Calculated properties

formula & symmetry & case & functional & remark & result \\
\hline
AgIn$_{2}$NiBiSb & C2 & under an applied pressure of 8 GPa & DFT-r2SCAN & without LO-TO splitting & highest optical phonon frequency at Γ 192 cm^-1 \\
PtAg2Cu3 & P2/m & - & DFT-r2SCAN & - & lowest Γ-point phonon frequency excluding acoustic modes (imaginary reported as negative) 54.34 cm^-1 \\
Al5N2P2As & R3m & -3% uniaxial strain along [1-100] & DFT-r2SCAN & without LO-TO splitting & highest optical phonon frequency at Γ 726 cm^-1 \\
CaNbVO6 & Cm & - & DFT-HSE06 & doubtful: the cell and its end members may not have kept one structure & E$_{mix}$ (ref. CaV$_{2}$O$_{6}$ and CaNb$_{2}$O$_{6}$, both C2/m) 34.20 meV per atom \\
K$_{4}$ZnNiSe$_{4}$ & C2/m & - & DFT-PBEsol & - & volume per atom 26.2 Å³/atom \\
LiCd$_{2}$GaO$_{4}$ & I-42m & - & DFT-PBEsol & - & elastic Debye temperature θ$_{D}$ 300.8 K \\
Ca$_{2}$Os$_{2}$Ge$_{2}$C & C2/m & - & PET-OMat-S (machine-learned potential) & - & E$_{f}$ -0.41 eV atom⁻¹ \\
PtCu$_{2}$Al & F-43m & - & MS-PBEl & - & volume per atom 13.0 Å³/atom \\
CrZnAl2 & I-4m2 & - & LAK & doubtful: a missing or small moment may come from starting with too little spin, or none & D(E) averaged from about 0.2 eV below to about 0.2 eV above E$_{F}$ 0.215 states/eV per atom; mean Fermi speed 1.519 10⁵ m/s \\
AlPO$_{4}$ & P2$_{1}$ & -1.2% (001) biaxial strain & DFT-PBEsol & - & lowest Γ-point phonon frequency excluding acoustic modes (imaginary reported as negative) 45.55 cm^-1 \\
EuRhGa & P4/nmm & - & DFT-r2SCAN & - & E$_{f}$ -0.77 eV atom⁻¹ \\
Ba$_{2}$PdCuSb$_{2}$ & P-6m2 & - & PET-OMAD-S (machine-learned potential) & without LO-TO splitting & highest optical phonon frequency at Γ 190 cm^-1 \\